Calculated properties

compound & case & functional & remark & quadrupole coupling C_Q of ¹⁷O [MHz] \\
\hline
amorphous InGaZnO4 (cooled at 270 K/ps) & O atom (bonded to 2 Ga and 1 Zn; to 1 In, 1 Ga and 1 Zn without the defect; 3.95 Å from the defect) at an O vacancy holding one H (charge -1; as H on metal; the missing O was bonded to 1 In, 1 Ga and 2 Zn; nearest metals Zn at 1.8 Å, In at 2.0 Å, Ga at 2.2 Å, Zn at 2.3 Å and In at 3.4 Å) & LAK on r²SCAN geometries & such values missed their lab check; a learned potential made the glass; it may ionize in a larger cell; metals trap two of the electrons, and in HSE06 such forms are almost never as stable as charge +1; includes a lasting rearrangement of the glass & 4.84 \\